DFT results

When the v_Y–F_O complex in C-type Y2O3 (charge -1, spin 1/2, on the Y site with 6 O at a mean 2.28 Å, about C1 symmetry, nucleus: Y with 6 O at 2.11 to 2.40 Å, 2.4 Å from the atom with the most spin) is calculated with DD-PBE0 on HSE06 geometries (remark: this charge is never the stable one; the isotropic part lacks core polarization), the isotropic hyperfine constant a of yttrium-89 is 5.12 MHz and the ⁸⁹Y dipolar hyperfine coupling constant T (A∥ = A_iso + 2T) is -0.69 MHz.